Calculated properties

PBEsol predicts that ZrOsSb in #216 has a PBEsol temperature derivative of pressure at constant volume and 300 K of 3.55 MPa/K and a PBEsol magnitude of the thermal pressure coefficient αK_T at T = 300 K of 3.55 MPa/K.